compound  symmetry  system  functional  remark  energy of substitution [eV]
Ag2 Ge1 Mn1 S4  I-4  As replacing S (As_S), site fraction 1/16  DFT (LDA)  doubtful: it includes the strain energy of another functional's geometry  1.61
F6 K2 Na1 Zn1  I4/m  Sr replacing K (Sr_K), site fraction 1/6  DFT (LDA)  doubtful: it includes the strain energy of another functional's geometry  -6.25
GaAl2Te3  C2/m  Cd substituting for Al (next to 1 Al and 3 Te), 1 in 12  BLYP+D3(BJ)  doubtful: it includes the strain energy of another functional's geometry  1.08
HfPt2S3Se3  P3m1  Sb substituting for Se (site 2 of 3), 1 in 12  r2SCAN+rVV10  -  2.58
Al1 Cu2 Hf1  P6₃/mmc  Si replacing Al (Si_Al), site fraction 1/8  DFT-PBEsol  -  -0.11
PdSbF6  Fm-3m  Bi substituting for Sb, 1 in 4  MS-B86bl  doubtful: it includes the strain energy of another functional's geometry  -0.60
SrCaSi4  I-4m2  Mg substituting for Ca, 1 in 5  DFT (r2SCAN)  -  2.18
IrCoPt  I4mm  Mn substituting for Ir, 1 in 18  SOGGA  doubtful: it includes the strain energy of another functional's geometry  -0.25
perovskite YGaO₃  -  Hf replacing Y (Hf_Y), site fraction 1/8  DFT-PBEsol  -  2.62
cotunnite HfO₂  Pnma  Te replacing Hf (Te_Hf), site fraction 1/8  r2SCAN+rVV10  -  8.98
ordered Rb₀.₈K₀.₂H  R-3m  Ba replacing Rb (Ba_Rb) (site 2 of 2), site fraction 1/12  DFT-PBEsol  -  0.08
ordered GaTe₀.₅S₀.₅  Cm  Hg replacing Ga (Hg_Ga) (site 1 of 6), site fraction 1/18  HSE06+D3(BJ)  -  1.73
Mo1 O5 V1  P4/n  Na replacing Mo (Na_Mo), site fraction 1/4  DFT (r2SCAN)  doubtful: it includes the strain energy of another functional's geometry  4.51
Ag1 In4 Y5  P4/mmm  Cd replacing In (Cd_In) (14-fold site), site fraction 1/16  DFT (r2SCAN)  -  0.43
N1 Ta1 W1  P31m  C replacing N (C_N) (site 2 of 2), site fraction 1/9  DFT-PBEsol  -  0.71
ε-W₂C  -  Se replacing C (Se_C) (site 1 of 2), site fraction 1/9  PET-OMat-S (machine-learned potential)  -  4.63